PBE run on L12 NbRu₃, Nb_{Ru}[0] defect, 32-site supercell, μ_Ru at the Ru-rich limit finished: ΔE_f = 0.96 eV
r2SCAN run on orthorhombic BaBr₂ (Pnma), I_{Br} defect (3-fold site), 1-in-16 replacement finished: calculated widest band gap in the vicinity of the Fermi level = 4.540 eV, calculated highest occupied to lowest unoccupied eigenvalue gap = 4.540 eV
PBEsol run on SrCd₂PAs (P4mm), Ag_{Cd} defect, 25% Ag-doped finished: length of lattice vector a = 4.289 Å, c lattice constant = 7.160 Å, avg. dopant–NN distance (8 neighbors) = 2.853 Å, change in average atomic volume = -2.583 %
PBE+D3(BJ) run on ordered W₀.₅Mo₀.₅Se₂ (P-3m1), Nb_{W} defect, 1-in-6 replacement finished: energy of substitution = -0.85 eV
PBEsol run on PdPtTe₂(11-20) surface (R3m), film thickness 4.0 Å finished: average nearest-neighbour interatomic distance = 2.548 Å, film thickness (nucleus to nucleus) = 3.806 Å, shortest interatomic distance d_min = 2.522 Å
PBE run on LiSrTiH6 (F-43m), Sn substituting for Ti, 1 in 4 finished: net spin magnetic moment per cell = 4 μB, largest atomic spin magnetic moment = 0.822 μB
r2SCAN run on phenacite-type Ge₃N₄(0001) surface, film thickness 6.2 Å finished: E_surf = 2.19 J m-2
LDA run on TiPtSiGe(100) surface (Pmn2₁), film thickness 5.5 Å finished: E_vac − E_F = 4.62 eV
PBE run on Si₂GeO₆ (C222) (remark: doubtful: the cell and its end members may not have kept one structure) finished: E_mix (ref. SiO₂ and GeO₂, both P6222) = 5.781 meV atom⁻¹
PBE+D3(BJ) run on ordered Mo₀.₂₅W₀.₇₅O₂ (P-6m2) finished: crystal density = 9.287 g/cm3, average nearest-neighbour interatomic distance = 2.047 Å, length of lattice vector a = 2.827 Å, c lattice constant = 20.04 Å, average distance d_avg from W to the 6 nearest atoms = 2.050 Å, average distance d_avg from Mo to the 6 nearest atoms = 2.039 Å
PBE0 run on YSc₄In₂N₇ (Cm) finished: calculated widest band gap in the vicinity of the Fermi level = 2.656 eV, calculated highest occupied to lowest unoccupied eigenvalue gap = 2.656 eV
r2SCAN run on YB₆(111) surface (Pm-3m), film thickness 11.8 Å finished: E_vac − E_F = 4.25 eV; vs observed: YB6 (Pm-3m): work function 2.22 eV (Richardson work function, thermionic emission)
LDA run on TiSiC2 (P3m1), (11-20) surface, 9.7 Å film (remark: doubtful: it includes the strain energy of another functional's geometry) finished: E_surf = 2.20 J m-2
MACE-MPA-0 (machine-learned potential) run on Mg₂Ni₃Ga (R-3m), V_{Mg}[0] defect, 24-atom supercell, referenced to the pure elements finished: ΔE_f = 1.74 eV
PBE run on MgO (Fm-3m), (001) surface, 12.8 Å film finished: calculated E_g (direct) = 3.584 eV; vs observed: bulk MgO (Fm-3m): band gap 7.8 eV (direct)
PBEsol run on FeCo2, (0001) film, about 12 Å thick ({111} on the underlying cubic axes), with Pd for the outermost Co finished: average nearest-neighbour interatomic distance = 2.452 Å, thickness between the outermost atoms = 10.54 Å, first-neighbor distance from a substitutional site to the film's host atoms = 2.632 Å
PET-MAD-S 1.6 (machine-learned potential) run on AgI (Fm-3m) finished: ΔH_f = -0.37 eV atom⁻¹; vs observed: AgI (phase not stated): formation enthalpy -62 kJ/mol (298 K)
LDA run on Na₄OBr₂(001) surface (I4/mmm), film thickness 14.5 Å finished: ionization potential (IP) = 4.49 eV
WC run on hexagonal antiperovskite BiBa₃N finished: ΔH_f = -1.09 eV atom⁻¹
r²SCAN+D3(BJ) run on ordered Zr₀.₅Ti₀.₅Se₂ (P2/m), Zr_{Ti}[0] defect, 24-atom supercell, referenced to the pure elements (remark: doubtful: it includes the strain energy of another functional's geometry) finished: ΔE_f = -0.67 eV
LDA run on SnS₂(110) surface (I-42d), film thickness 7.6 Å finished: ionization potential (IP) = 6.37 eV; vs observed: SnS2 (P-3m1): ionisation energy 6.44 eV (single crystal, 300 K, slight surface contamination, possible band bending, XPS)
PBE run on Ba₂PbTiO₆ (P4mm), Pb_{Ba}[0] defect, 40-atom supercell, referenced to the pure elements finished: ΔE_f = 3.99 eV
LDA run on beta-Ga₂O₃(100) surface, film thickness 17.9 Å (remark: doubtful: it includes the strain energy of another functional's geometry) finished: E_surf = 0.81 J m-2
PBE run on thortveitite-type Cd₂V₂O₇ finished: average distance d_avg from Cd to the 6 nearest atoms = 2.339 Å